- In₂BiSe₄ (space group Imma, #74): HSE06 (remark: doubtful: it includes the strain energy of another functional's geometry) formation energy -0.5 eV per atom
- Ga₆Al₂N₇P (space group P3m1, #156): rMS-RPBEl (remark: doubtful: it includes the strain energy of another functional's geometry) formation energy -0.4 eV per atom
- Mg₃TiRh₄ (space group R-3m, #166): HSE06 (remark: doubtful: it includes the strain energy of another functional's geometry) formation energy -0.8 eV per atom
- ZrNbFe₂P₂ (space group Pmn2₁, #31): PBEsol formation energy -1.1 eV per atom
- Sr2Pt2SiGe5 (space group Amm2): PBEsol formation energy -0.7 eV per atom
- Na₄In₃RhSe₈ (space group R-3m, #166): rev-vdW-DF2 (remark: doubtful: it includes the strain energy of another functional's geometry) formation energy -0.8 eV per atom
- In₃Al₂Ga₂P₂As₅ (space group Cm, #8): LDA (remark: doubtful: it includes the strain energy of another functional's geometry) formation energy -0.3 eV per atom
- Sn₂Te₂Se (space group R-3m, #166), free-standing 2D crystal, 1 monolayer: r2SCAN+rVV10 formation energy -0.2 eV per atom
- NbW₄Si₁₀ (space group I4/mmm, #139): PBEsol formation energy -0.5 eV per atom
- Sr2TaO4 (space group I4/mmm): r2SCAN+D3(BJ)-ATM formation energy -3.1 eV per atom
- Hf3ZrW2Si6C12 (space group P31m): r2SCAN formation energy -0.1 eV per atom
- HfZrTiNi (space group I4/mmm): PBEsol formation energy -0.2 eV per atom
- In2GaP2Sb (space group I-4m2): PBEsol formation energy -0.1 eV per atom
- MgBeHg₈S₄Se₆ (space group C2, #5): SevenNet-0 (machine-learned potential) formation energy -0.3 eV per atom
- Hf6FeNi (space group I4/mmm): r2SCAN formation energy -0.1 eV per atom
- TaW₂SnS₈ (space group Cm, #8), free-standing 2D crystal, 1 monolayer: r2SCAN+D3(BJ) formation energy -0.7 eV per atom